Relaxed structures from a DFT study of these cases:
- an O vacancy with added H near the interface of amorphous SiO2 on monolayer MoS2
- an O vacancy near the interface of amorphous SiO2 on monolayer MoS2

They can include metastable forms and reference structures, such as a clean host or a free molecule. Learned potentials proposed many of the starting structures, and made any amorphous part.

A periodic cell (H9Mo16O85S32Si41, net moment 1 μB), relaxed in r2SCAN+rVV10:
183
Lattice="12.6898 0 0 0 10.9897 0 0 0 22.2049" pbc="T T T"
S 2.432 2.66 1.549
S 5.613 2.655 1.546
S 11.954 2.652 1.55
S 4.02 10.897 1.547
S 8.787 2.647 1.55
S 0.851 5.404 1.554
S 4.021 5.4 1.553
S 7.197 5.398 1.552
S 10.373 5.399 1.552
S 2.444 8.146 1.579
S 5.612 8.149 1.554
S 11.948 8.144 1.56
S 8.787 8.16 1.56
S 0.847 10.898 1.557
S 7.196 10.895 1.553
S 10.368 10.891 1.555
Mo 0.85 1.74 3.109
Mo 4.024 1.743 3.098
Mo 7.197 1.738 3.107
Mo 10.371 1.735 3.111
Mo 2.438 4.487 3.112
Mo 5.609 4.483 3.107
Mo 8.786 4.479 3.104
Mo 11.955 4.482 3.108
Mo 0.847 7.23 3.117
Mo 4.03 7.226 3.114
Mo 7.204 7.232 3.105
Mo 10.365 7.229 3.113
Mo 2.437 9.99 3.115
Mo 5.607 9.986 3.108
Mo 8.779 9.979 3.116
Mo 11.955 9.978 3.113
S 2.44 2.652 4.663
S 5.608 2.653 4.662
S 8.784 2.651 4.667
S 11.956 2.655 4.665
S 0.846 5.397 4.673
S 4.027 5.396 4.67
S 7.2 5.397 4.661
S 10.364 5.392 4.658
S 5.619 8.145 4.655
S 8.778 8.144 4.672
S 11.95 8.145 4.673
S 2.44 8.151 4.67
S 0.849 10.901 4.673
S 4.021 10.915 4.656
S 7.19 10.9 4.669
S 10.365 10.891 4.66
H 4.881 8.761 6.902
H 11.692 6.701 7.094
O 10.836 1.308 7.365
O 4.654 9.576 7.362
H 10.491 0.408 7.455
O 10.902 6.635 7.642
H 1.125 2.973 7.75
O 10.762 3.937 7.723
H 10.229 8.383 7.676
O 9.72 9.207 7.771
O 7.238 9.935 8.013
Si 10.334 2.489 8.373
Si 5.693 10.135 8.464
Si 10.756 5.313 8.594
O 5.326 0.694 8.707
Si 8.436 9.131 8.754
O 3.145 2.138 8.972
Si 1.572 2.471 9.056
O 7.987 7.619 9.099
O 9.299 5.391 9.288
O 0.756 1.106 9.462
O 5.552 3.162 9.479
O 6.569 5.489 9.509
Si 4.619 1.853 9.563
O 11.982 5.301 9.642
O 11.203 2.442 9.775
Si 7.99 6.19 9.822
O 5.578 9.327 9.858
O 1.241 3.569 10.223
O 8.759 9.829 10.171
Si 5.521 4.546 10.301
O 4.013 5.113 10.264
Si 12.095 1.22 10.356
O 1.645 6.15 10.4
O 11.172 10.871 10.358
Si 0.544 4.976 10.604
O 3.76 7.647 10.685
Si 3.127 6.221 11.028
O 9.045 1.253 11.147
O 4.519 1.539 11.148
Si 4.581 8.956 11.055
Si 9.709 10.754 11.057
O 3.512 10.147 11.299
O 8.067 6.147 11.441
O 12.539 1.533 11.885
O 5.853 4.415 11.891
O 10.523 6.031 11.967
Si 3.799 0.507 12.154
O 9.107 3.71 12.161
O 0.145 5.043 12.193
Si 8.58 2.19 12.386
Si 9.116 5.335 12.359
O 5.5 8.758 12.379
O 6.962 2.182 12.454
O 0.749 10.103 12.45
O 2.406 1.15 12.642
O 3.091 5.992 12.642
O 9.801 10.164 12.572
O 12.515 7.649 12.711
Si 0.865 0.696 12.814
Si 11.866 6.175 12.853
Si 6.044 3.35 13.084
O 4.795 0.083 13.365
Si 0.682 8.812 13.42
O 7.346 10.363 13.497
Si 5.831 9.834 13.552
O 9.077 1.395 13.732
O 4.648 2.828 13.727
O 2.198 8.263 13.672
Si 8.889 10.757 13.793
O 8.871 5.62 13.92
Si 2.763 6.779 14.019
O 0.428 0.919 14.349
O 6.861 3.971 14.349
O 11.418 6.015 14.408
O 0.037 9.333 14.83
O 1.588 6.055 14.897
O 4.134 6.875 14.894
O 5.612 9.1 14.964
Si 9.924 6.076 15.052
Si 4.062 2.9 15.241
O 2.817 3.894 15.248
O 9.361 10.14 15.191
O 9.358 7.52 15.505
Si 0.261 10.793 15.513
O 3.576 1.447 15.741
Si 4.831 7.989 15.836
Si 6.768 3.729 15.948
Si 1.79 4.876 15.996
O 5.194 3.48 16.26
O 9.946 5.046 16.296
Si 9.26 8.938 16.263
O 11.752 0.29 16.44
O 7.604 2.405 16.403
O 1.62 10.759 16.384
O 0.497 3.993 16.464
O 3.676 8.742 16.686
O 7.385 4.966 16.804
Si 2.658 0.873 16.94
O 5.916 7.408 16.913
O 7.87 9.143 17.098
O 10.543 8.961 17.229
O 2.416 5.511 17.357
Si 8.87 4.959 17.503
O 9.597 1.143 17.578
O 1.867 2.078 17.668
Si 11.162 0.875 17.819
Si 8.371 2.149 17.822
Si 0.599 3.087 17.834
O 3.606 0.107 17.998
Si 6.672 8.427 17.951
Si 3.855 9.499 18.111
O 11.956 2.247 18.174
O 8.98 3.573 18.328
O 9.181 6.205 18.456
O 5.447 9.368 18.516
O 12.675 8.537 18.723
Si 11.165 9.13 18.71
H 6.793 0.858 18.79
Si 2.098 5.287 18.95
O 7.353 1.62 18.961
O 0.968 4.107 19.038
O 11.287 10.736 18.988
O 2.733 8.882 19.095
O 7.404 7.842 19.271
H 3.961 4.157 19.465
O 1.526 6.626 19.62
Si 8.893 7.274 19.638
Si 1.323 8.227 19.602
O 10.102 8.369 19.688
O 3.448 4.913 19.758
O 8.872 6.592 21.096
O 0.97 8.819 21.06
H 8.105 6.076 21.363
H 1.632 8.724 21.756

A periodic cell (H9Mo16O85S32Si41, net moment 1 μB), relaxed in r2SCAN+rVV10:
183
Lattice="12.6898 0 0 0 10.9897 0 0 0 22.2049" pbc="T T T"
S 1.551 2.533 1.626
S 4.717 2.532 1.625
S 7.888 2.535 1.614
S 11.069 2.532 1.612
S 3.136 5.276 1.635
S 6.308 5.277 1.631
S 9.476 5.272 1.634
S 12.656 5.277 1.627
S 4.72 8.02 1.64
S 7.89 8.023 1.629
S 11.067 8.022 1.62
S 3.135 10.77 1.63
S 6.304 10.769 1.622
S 9.479 10.766 1.613
S 12.658 10.769 1.622
S 1.561 8.014 1.665
Mo 3.135 1.614 3.183
Mo 6.309 1.615 3.174
Mo 9.475 1.614 3.161
Mo 12.653 1.612 3.175
Mo 1.55 4.36 3.189
Mo 4.722 4.359 3.189
Mo 7.894 4.357 3.187
Mo 11.065 4.363 3.178
Mo 3.141 7.098 3.203
Mo 6.315 7.106 3.19
Mo 9.48 7.109 3.181
Mo 12.648 7.106 3.186
Mo 1.55 9.862 3.192
Mo 4.722 9.86 3.189
Mo 7.894 9.856 3.179
Mo 11.069 9.858 3.175
S 1.545 2.525 4.742
S 4.725 2.524 4.742
S 7.896 2.522 4.735
S 11.054 2.529 4.706
S 6.312 5.272 4.746
S 9.48 5.277 4.742
S 12.648 5.274 4.743
S 4.729 8.021 4.74
S 7.9 8.028 4.745
S 11.064 8.031 4.729
S 3.134 10.778 4.744
S 6.316 10.781 4.729
S 9.48 10.78 4.726
S 12.646 10.776 4.741
S 3.137 5.264 4.754
S 1.544 8.024 4.751
H 4.793 8.985 6.959
H 12.004 6.634 7.115
H 12.27 1.776 7.183
H 9.774 0.822 7.256
O 4.836 9.864 7.349
H 10.516 8.344 7.631
O 9.974 9.152 7.631
O 11.078 3.987 7.658
O 11.259 6.638 7.727
O 9.78 1.648 7.752
O 7.49 9.862 7.889
Si 11.2 2.399 7.981
Si 5.994 10.186 8.427
Si 11.07 5.283 8.628
Si 8.732 9.151 8.662
O 5.819 0.752 8.806
O 3.557 2.119 8.996
Si 1.981 2.444 9.098
O 8.37 7.66 9.153
O 9.615 5.376 9.315
O 1.2 1.042 9.498
O 5.911 3.256 9.484
O 6.898 5.586 9.542
Si 5.044 1.91 9.6
O 11.643 2.355 9.56
O 12.286 5.185 9.687
O 5.844 9.261 9.743
Si 8.343 6.227 9.855
O 9.042 9.992 10.002
Si 12.471 1.175 10.294
O 1.617 3.534 10.279
Si 5.853 4.633 10.317
O 4.349 5.208 10.254
O 11.523 10.85 10.295
O 1.94 6.131 10.39
Si 0.873 4.934 10.634
O 3.957 7.741 10.698
Si 10.027 10.825 10.937
Si 3.417 6.274 11.021
Si 4.87 9.011 10.99
O 9.444 1.352 11.077
O 4.923 1.642 11.192
O 3.876 10.269 11.205
O 8.431 6.178 11.475
O 0.151 1.541 11.833
O 6.165 4.491 11.907
O 10.898 6.116 11.989
Si 4.145 0.587 12.128
O 9.532 3.765 12.152
O 0.488 5.041 12.225
Si 8.972 2.254 12.336
O 5.814 8.825 12.299
O 7.353 2.281 12.416
Si 9.507 5.382 12.373
O 1.125 10.144 12.423
O 10.072 10.184 12.436
O 2.736 1.233 12.569
O 3.404 6.038 12.634
O 0.239 7.672 12.719
Si 1.207 0.746 12.762
Si 12.246 6.214 12.874
Si 6.41 3.413 13.078
O 5.085 0.106 13.362
Si 1.066 8.866 13.411
O 7.655 10.443 13.417
Si 6.154 9.877 13.491
O 9.446 1.417 13.665
O 5.029 2.866 13.74
O 2.586 8.334 13.68
Si 9.214 10.785 13.688
O 9.264 5.628 13.942
Si 3.122 6.835 14.014
O 0.793 0.984 14.299
O 7.223 4.04 14.342
O 11.797 6.07 14.431
O 0.402 9.404 14.806
O 1.946 6.129 14.905
O 4.502 6.905 14.877
O 5.997 9.11 14.891
Si 10.302 6.109 15.075
O 9.706 10.145 15.069
Si 4.437 2.97 15.249
O 3.209 3.988 15.257
O 9.705 7.542 15.518
Si 0.615 10.873 15.474
O 3.923 1.527 15.747
Si 5.207 8.034 15.794
Si 7.144 3.79 15.94
Si 2.161 4.952 16.001
Si 9.611 9 16.197
O 5.574 3.538 16.268
O 10.335 5.095 16.334
O 12.093 0.393 16.372
O 7.98 2.459 16.376
O 1.959 10.846 16.368
O 0.872 4.055 16.45
O 4.06 8.823 16.625
O 7.768 5.019 16.804
Si 3.003 0.945 16.939
O 6.288 7.468 16.882
O 8.224 9.233 17.031
O 10.902 9.068 17.149
O 2.761 5.593 17.373
Si 9.242 4.994 17.526
O 9.948 1.175 17.566
O 2.22 2.144 17.685
Si 11.524 0.944 17.773
Si 8.722 2.182 17.803
Si 0.951 3.158 17.825
Si 7.046 8.506 17.901
O 3.951 0.162 17.984
O 12.298 2.325 18.138
Si 4.223 9.556 18.064
O 9.332 3.598 18.334
O 9.545 6.212 18.517
O 5.817 9.437 18.471
O 0.377 8.592 18.574
Si 11.561 9.2 18.616
H 7.117 0.894 18.73
O 7.687 1.643 18.921
O 11.703 10.797 18.925
O 1.299 4.181 19.033
Si 2.428 5.363 18.962
O 3.107 8.903 19.03
O 7.803 7.937 19.212
H 4.289 4.232 19.482
Si 1.671 8.302 19.526
O 1.851 6.699 19.64
Si 9.284 7.372 19.613
O 10.511 8.442 19.605
O 3.771 4.983 19.78
O 1.258 8.982 20.928
O 9.26 6.814 21.125
H 8.559 6.206 21.372
H 1.672 8.688 21.747

A periodic cell (H9Mo16O85S32Si41, charge -1), relaxed in r2SCAN+rVV10:
183
Lattice="12.6898 0 0 0 10.9897 0 0 0 22.2049" pbc="T T T"
S 1.306 2.444 1.685
S 4.457 2.447 1.696
S 7.634 2.449 1.671
S 10.822 2.44 1.668
S 2.884 5.185 1.702
S 6.05 5.188 1.693
S 9.223 5.185 1.681
S 12.415 5.183 1.681
S 1.315 7.934 1.72
S 4.467 7.937 1.702
S 7.638 7.934 1.678
S 10.824 7.937 1.672
S 2.885 10.692 1.702
S 6.05 10.686 1.68
S 9.232 10.68 1.662
S 12.413 10.686 1.682
Mo 6.058 1.531 3.232
Mo 9.223 1.524 3.215
Mo 12.41 1.531 3.235
Mo 7.643 4.271 3.241
Mo 10.817 4.275 3.226
Mo 6.064 7.02 3.247
Mo 9.233 7.024 3.228
Mo 12.401 7.016 3.235
Mo 7.649 9.771 3.227
Mo 10.817 9.771 3.227
Mo 2.875 1.533 3.261
Mo 1.301 4.261 3.256
Mo 4.469 4.273 3.258
Mo 2.89 7.011 3.264
Mo 1.3 9.778 3.256
Mo 4.474 9.776 3.253
S 1.29 2.441 4.828
S 4.475 2.439 4.816
S 7.649 2.436 4.792
S 10.799 2.445 4.762
S 2.882 5.176 4.826
S 6.066 5.189 4.807
S 9.235 5.192 4.791
S 12.396 5.186 4.796
S 1.29 7.935 4.81
S 4.481 7.935 4.804
S 7.655 7.944 4.794
S 10.817 7.941 4.772
S 2.885 10.688 4.818
S 6.077 10.697 4.782
S 9.231 10.692 4.782
S 12.39 10.689 4.802
H 4.803 8.878 7.094
H 11.907 1.645 7.197
H 12.291 6.852 7.367
O 4.84 9.771 7.447
O 9.997 9.071 7.542
O 11.173 4.062 7.648
H 10.541 8.264 7.588
O 11.407 6.717 7.726
O 7.524 9.845 7.844
O 9.574 1.901 7.962
Si 11.087 2.487 8.068
Si 6.053 10.19 8.43
H 8.912 2.146 8.616
Si 11.201 5.355 8.615
Si 8.794 9.168 8.601
O 5.883 0.772 8.729
Si 2.008 2.594 8.755
O 3.608 2.135 8.957
O 8.414 7.71 9.192
O 1.243 1.145 9.321
O 9.728 5.451 9.282
O 6.011 3.24 9.437
Si 5.07 1.921 9.527
O 7.025 5.564 9.505
O 11.657 2.451 9.604
O 12.395 5.279 9.684
Si 8.44 6.258 9.844
O 5.993 9.349 9.812
O 9.157 10.055 9.898
Si 12.6 1.265 10.198
O 1.706 3.547 10.191
O 4.464 5.218 10.2
O 11.63 10.933 10.23
Si 5.955 4.62 10.258
O 2.054 6.165 10.371
Si 1.006 4.929 10.578
O 4.107 7.742 10.648
Si 10.139 10.867 10.852
O 9.488 1.372 11.024
Si 3.537 6.282 10.972
Si 4.977 9.024 11.003
O 5.032 1.629 11.133
O 3.953 10.252 11.232
O 8.527 6.18 11.467
O 0.283 1.571 11.76
O 6.267 4.489 11.852
O 11 6.122 11.97
Si 4.251 0.606 12.092
O 9.626 3.77 12.127
O 0.612 5.055 12.185
Si 9.068 2.259 12.309
O 5.89 8.813 12.335
O 10.171 10.198 12.347
O 7.452 2.286 12.426
Si 9.613 5.387 12.353
O 1.229 10.163 12.373
O 2.855 1.243 12.576
O 3.546 6.056 12.593
Si 1.313 0.772 12.693
O 0.337 7.687 12.68
Si 12.369 6.216 12.826
Si 6.506 3.437 13.04
O 5.218 0.152 13.324
Si 1.172 8.885 13.354
O 7.773 10.425 13.399
Si 6.255 9.905 13.482
O 9.568 1.409 13.618
O 2.692 8.35 13.629
Si 9.337 10.776 13.622
O 5.13 2.897 13.715
O 9.391 5.618 13.93
Si 3.241 6.857 13.96
O 0.868 1.003 14.232
O 7.311 4.101 14.295
O 11.928 6.072 14.394
O 4.616 6.939 14.837
O 0.514 9.418 14.757
O 2.07 6.147 14.858
O 6.075 9.181 14.907
Si 10.44 6.112 15.045
O 9.853 10.134 14.999
Si 4.556 2.996 15.226
O 3.318 3.999 15.246
Si 0.728 10.894 15.406
O 9.838 7.544 15.491
O 4.069 1.55 15.737
Si 5.303 8.062 15.771
Si 7.258 3.838 15.889
Si 2.268 4.978 15.962
Si 9.744 9.01 16.148
O 5.694 3.58 16.239
O 12.225 0.405 16.338
O 8.1 2.502 16.303
O 10.472 5.115 16.321
O 2.086 10.868 16.283
O 0.977 4.082 16.411
O 4.145 8.806 16.627
O 7.896 5.054 16.762
O 6.401 7.491 16.843
Si 3.114 0.957 16.894
O 8.351 9.25 16.975
O 11.029 9.085 17.112
O 2.858 5.625 17.337
O 10.06 1.197 17.487
Si 9.363 5.013 17.498
O 2.314 2.15 17.635
Si 11.633 0.966 17.722
Si 8.83 2.199 17.73
Si 1.056 3.175 17.778
Si 7.167 8.533 17.85
O 4.04 0.168 17.955
Si 4.327 9.566 18.049
O 12.396 2.352 18.091
O 9.434 3.605 18.291
O 5.934 9.466 18.422
O 9.656 6.214 18.513
H 7.224 0.888 18.627
O 0.503 8.643 18.57
Si 11.677 9.227 18.583
O 7.786 1.64 18.829
Si 2.531 5.383 18.924
O 11.794 10.829 18.886
O 1.412 4.191 18.99
O 3.224 8.923 19.038
O 7.922 7.966 19.161
H 4.382 4.242 19.462
Si 1.787 8.32 19.533
O 1.945 6.712 19.608
Si 9.394 7.394 19.589
O 10.627 8.459 19.563
O 3.878 5.01 19.737
O 1.401 8.973 20.951
O 9.364 6.871 21.109
H 8.655 6.298 21.409
H 1.6 8.53 21.785

A periodic cell (H9Mo16O85S32Si41, net moment 1 μB), relaxed in r2SCAN+rVV10:
183
Lattice="12.6898 0 0 0 10.9897 0 0 0 22.2049" pbc="T T T"
S 1.001 0.239 1.503
S 4.172 0.242 1.501
S 7.345 0.24 1.503
S 10.519 0.238 1.503
S 2.585 2.992 1.496
S 5.76 2.988 1.499
S 8.931 2.981 1.492
S 12.106 2.986 1.491
S 1.006 5.743 1.492
S 4.173 5.734 1.502
S 7.331 5.724 1.507
S 10.525 5.735 1.495
S 2.598 8.486 1.53
S 5.76 8.486 1.498
S 8.934 8.496 1.494
S 12.098 8.486 1.505
Mo 8.93 4.812 3.045
Mo 12.114 4.82 3.045
Mo 7.353 7.567 3.045
Mo 10.515 7.574 3.049
Mo 1.002 2.073 3.053
Mo 4.173 2.075 3.052
Mo 7.347 2.072 3.057
Mo 10.518 2.075 3.053
Mo 2.586 4.823 3.056
Mo 5.753 4.815 3.062
Mo 0.995 7.567 3.062
Mo 4.183 7.561 3.062
Mo 2.59 10.325 3.067
Mo 5.759 10.318 3.06
Mo 8.93 10.315 3.062
Mo 12.106 10.314 3.062
S 1 0.247 4.62
S 7.343 0.244 4.62
S 10.518 0.243 4.614
S 4.175 0.256 4.613
S 2.586 2.989 4.611
S 5.758 2.984 4.617
S 8.931 2.991 4.609
S 12.108 2.996 4.599
S 0.998 5.734 4.614
S 4.171 5.732 4.62
S 7.35 5.734 4.607
S 10.518 5.73 4.582
S 2.589 8.484 4.617
S 5.776 8.476 4.603
S 8.927 8.478 4.609
S 12.098 8.482 4.619
H 10.652 6.321 6.705
H 4.577 8.745 6.982
H 11.929 1.718 7.24
O 4.592 9.657 7.285
H 9.496 0.624 7.399
O 9.44 1.528 7.727
O 10.673 3.882 7.702
O 10.726 6.523 7.651
H 10.23 8.271 7.754
O 9.686 9.078 7.8
Si 10.835 2.3 8.034
O 7.199 9.765 7.983
Si 5.668 10.054 8.425
Si 10.604 5.213 8.621
O 5.428 0.625 8.739
Si 8.403 9.015 8.776
O 3.209 2.067 8.988
O 7.978 7.514 9.19
O 9.162 5.201 9.363
O 0.823 0.966 9.512
Si 4.689 1.748 9.61
O 11.232 2.235 9.625
O 5.602 3.071 9.601
O 6.442 5.474 9.622
O 11.836 5.297 9.658
O 5.462 9.175 9.761
O 1.091 3.565 9.939
Si 7.913 6.085 9.906
Si 1.897 2.147 9.96
O 8.694 9.786 10.165
Si 12.1 1.063 10.324
Si 5.463 4.458 10.408
O 3.917 4.927 10.365
O 1.581 6.08 10.393
O 11.171 10.726 10.352
Si 0.447 4.926 10.525
O 3.75 7.485 10.723
Si 4.559 8.819 11.031
Si 9.695 10.67 11.038
Si 3.047 6.094 11.066
O 9.08 1.185 11.16
O 4.53 1.363 11.184
O 3.487 9.994 11.336
O 8.01 6.04 11.525
O 12.551 1.418 11.859
O 5.807 4.333 11.995
O 10.476 5.96 12.012
O 0.089 4.908 12.132
Si 3.795 0.345 12.203
O 9.113 3.615 12.207
O 5.558 8.655 12.301
Si 8.589 2.093 12.405
Si 9.087 5.235 12.414
O 6.966 2.091 12.47
O 0.696 9.969 12.472
O 9.809 10.066 12.549
O 2.974 5.88 12.678
Si 0.834 0.559 12.835
O 2.409 0.945 12.778
O 12.512 7.501 12.762
Si 11.846 6.031 12.861
Si 6.046 3.232 13.148
O 4.809 10.909 13.395
Si 0.645 8.691 13.463
Si 5.87 9.685 13.519
O 7.37 10.249 13.483
O 9.079 1.283 13.747
O 2.164 8.161 13.743
O 4.656 2.691 13.789
Si 8.909 10.643 13.783
O 8.858 5.494 13.983
Si 2.717 6.667 14.067
O 0.336 0.809 14.346
O 6.875 3.826 14.416
O 11.428 5.815 14.419
O 4.118 6.735 14.897
O 5.681 8.892 14.902
O 12.673 9.227 14.86
O 1.567 5.944 14.976
Si 9.947 5.926 15.09
O 9.39 10.011 15.172
Si 4.063 2.787 15.299
O 2.818 3.785 15.301
O 9.433 7.392 15.531
Si 0.216 10.695 15.528
O 3.574 1.338 15.799
Si 4.854 7.85 15.809
Si 6.772 3.6 16.016
Si 1.79 4.76 16.062
O 5.193 3.371 16.319
O 9.96 4.91 16.346
Si 9.29 8.821 16.257
O 1.597 10.659 16.366
O 11.735 0.212 16.479
O 7.593 2.272 16.486
O 0.497 3.877 16.529
O 3.717 8.668 16.624
O 7.399 4.839 16.862
O 5.915 7.275 16.913
Si 2.632 0.75 16.97
O 7.881 9.01 17.064
O 10.554 8.882 17.246
O 2.421 5.385 17.427
Si 8.886 4.831 17.555
O 9.584 1.006 17.666
O 1.84 1.939 17.718
Si 11.159 0.766 17.875
Si 8.367 2.026 17.903
Si 0.59 2.967 17.895
Si 6.686 8.307 17.928
O 3.565 10.956 18.028
Si 3.871 9.367 18.08
O 11.935 2.146 18.235
O 8.992 3.451 18.389
O 9.204 6.08 18.504
O 5.465 9.258 18.487
O 0.001 8.401 18.715
Si 11.19 9.017 18.721
H 6.792 0.752 18.891
Si 2.094 5.162 19.019
O 2.77 8.677 19.038
O 11.33 10.616 19.026
O 7.352 1.516 19.053
O 0.974 3.974 19.104
O 7.421 7.742 19.254
H 3.969 4.056 19.542
Si 1.345 8.101 19.59
O 1.502 6.496 19.684
Si 8.905 7.181 19.651
O 10.124 8.262 19.697
O 3.442 4.801 19.837
O 1.03 8.782 21.018
O 8.861 6.55 21.13
H 8.072 6.079 21.416
H 1.73 8.784 21.683

A periodic cell (H9Mo16O85S32Si41, charge +1), relaxed in r2SCAN+rVV10:
183
Lattice="12.6898 0 0 0 10.9897 0 0 0 22.2049" pbc="T T T"
S 1.452 2.378 2.013
S 4.649 2.39 1.967
S 7.857 2.386 2.013
S 3.055 5.126 1.976
S 6.253 5.131 1.972
S 9.441 5.128 2.018
S 12.563 5.12 2.017
S 1.479 7.888 1.985
S 4.651 7.881 1.962
S 7.837 7.894 1.974
S 11.002 7.902 1.985
S 3.055 10.632 1.97
S 6.246 10.635 1.966
S 9.422 10.664 2.017
S 12.578 10.657 2.021
S 11.004 2.394 2.103
Mo 3.072 1.472 3.534
Mo 6.23 1.475 3.526
Mo 4.655 4.22 3.527
Mo 3.069 6.962 3.526
Mo 6.244 6.969 3.518
Mo 9.414 6.981 3.542
Mo 12.59 6.973 3.539
Mo 1.484 9.717 3.548
Mo 4.651 9.718 3.519
Mo 7.825 9.721 3.541
Mo 9.404 1.47 3.621
Mo 12.603 1.462 3.624
Mo 1.484 4.219 3.556
Mo 7.826 4.232 3.553
Mo 11.003 4.241 3.629
Mo 10.998 9.723 3.567
S 1.527 2.389 5.117
S 4.653 2.392 5.088
S 7.772 2.402 5.106
S 3.083 5.139 5.095
S 6.228 5.15 5.09
S 9.379 5.179 5.123
S 12.622 5.171 5.124
S 1.495 7.88 5.096
S 4.657 7.88 5.065
S 7.814 7.886 5.087
S 11.01 7.88 5.086
S 3.077 10.632 5.087
S 6.225 10.639 5.067
S 9.392 10.609 5.128
S 12.599 10.595 5.142
S 11.013 2.385 5.24
H 8.542 2.247 7.239
H 4.457 8.785 7.481
Si 10.741 2.656 7.641
O 10.997 4.228 7.591
O 9.849 8.918 7.597
O 4.639 9.724 7.583
O 9.283 2.046 7.83
H 1.537 3.17 7.794
H 10.492 8.214 7.787
O 7.351 9.651 7.804
O 11.571 6.798 8.124
H 12.503 7.038 8.157
Si 5.942 10.14 8.451
O 5.86 0.756 8.63
Si 8.64 9.117 8.644
O 11.704 2.014 8.729
O 3.606 2.142 8.75
Si 11.149 5.361 8.769
Si 2.05 2.47 8.978
O 1.272 1.025 9.18
O 5.934 3.271 9.298
Si 5.064 1.92 9.416
O 9.667 5.472 9.36
O 6.99 5.591 9.478
O 8.382 7.754 9.465
O 8.937 10.244 9.748
Si 12.469 1.046 9.828
O 12.303 4.854 9.756
O 5.92 9.393 9.879
O 4.381 5.287 9.966
Si 8.374 6.247 9.973
O 11.496 10.754 9.996
Si 5.855 4.651 10.133
O 1.926 6.054 10.225
O 1.756 3.433 10.277
O 3.9 7.8 10.431
Si 0.968 4.806 10.643
Si 10.028 10.869 10.725
Si 3.432 6.305 10.782
O 9.64 1.451 10.907
Si 4.774 9.04 10.949
O 4.867 1.657 11
O 3.767 10.295 11.081
O 0.063 1.53 11.367
O 8.455 6.056 11.579
O 6.062 4.505 11.726
Si 4.052 0.642 11.961
O 10.981 6.09 11.958
O 9.716 3.73 12.114
O 1.078 10.168 12.127
Si 9.055 2.261 12.19
O 7.436 2.383 12.153
O 0.6 5.018 12.218
O 9.98 10.164 12.191
O 2.621 1.29 12.348
O 5.577 8.781 12.334
Si 1.072 0.788 12.417
Si 9.628 5.32 12.415
O 3.483 6.09 12.39
O 0.305 7.675 12.504
Si 12.352 6.228 12.814
Si 6.473 3.468 12.881
O 5.005 0.184 13.193
Si 1.105 8.913 13.156
O 7.562 10.383 13.252
O 2.632 8.387 13.412
Si 6.022 9.923 13.417
O 9.385 1.346 13.496
Si 9.134 10.722 13.486
O 5.155 2.877 13.611
Si 3.181 6.893 13.767
O 0.509 1.031 13.908
O 9.489 5.495 13.998
O 7.317 4.176 14.078
O 11.955 6.182 14.388
O 0.455 9.458 14.548
O 2.017 6.152 14.639
O 4.544 6.963 14.649
O 9.683 10.09 14.849
O 5.838 9.286 14.878
O 3.263 3.983 15.043
Si 4.588 3.094 15.12
Si 10.484 6.144 15.084
Si 0.668 10.964 15.139
O 9.769 7.547 15.43
O 2.177 0.046 15.707
Si 7.272 3.982 15.694
Si 5.147 8.056 15.674
O 4.248 1.663 15.761
Si 2.218 4.982 15.75
O 5.691 3.854 16.044
O 8.019 2.592 16.096
Si 9.619 9.023 16.057
O 0.918 4.102 16.195
O 12.322 0.378 16.27
O 10.582 5.224 16.407
Si 3.088 0.987 16.65
O 7.977 5.154 16.572
O 3.941 8.667 16.569
O 6.284 7.484 16.695
O 8.216 9.254 16.866
O 10.903 9.161 17.015
O 10.033 1.266 17.129
O 2.818 5.634 17.114
O 2.181 2.103 17.375
Si 11.568 1.017 17.541
Si 8.777 2.208 17.487
Si 9.357 5.043 17.462
Si 0.986 3.186 17.561
Si 7.023 8.527 17.723
O 3.814 0.086 17.767
O 12.302 2.417 17.905
Si 4.152 9.511 17.941
O 9.345 3.584 18.154
H 7.188 0.82 18.29
O 5.771 9.446 18.277
Si 11.501 9.321 18.51
O 7.773 1.534 18.558
O 9.54 6.175 18.578
O 0.328 8.749 18.598
Si 2.46 5.414 18.697
O 1.405 4.172 18.774
O 11.597 10.932 18.768
O 7.764 7.952 19.037
O 3.088 8.926 19.009
H 4.457 4.534 19.17
O 1.758 6.703 19.343
O 3.817 5.147 19.538
Si 9.236 7.444 19.536
Si 1.641 8.307 19.456
O 10.435 8.543 19.466
O 1.321 8.789 20.971
O 9.162 7.033 21.099
H 8.451 6.442 21.359
H 2.03 8.736 21.615
